Within PBEsol, CdSn$_5$TeS$_5$ (#8) (remark: doubtful: the cell and its end members may not have kept one structure) is found to have an energy of mixing ΔE$_{mix}$ (reference states: CdSn$_5$Te$_6$ and CdSn$_5$S$_6$, both in space group C2/m) of 17.50 meV per atom.